Calculated properties

Task: estimate the DFT (PBE) result for Ge1 N8 Sn5 (No. 216) (remark: doubtful: it includes the strain energy of another functional's geometry).
Answer: E_f 0.40 eV atom⁻¹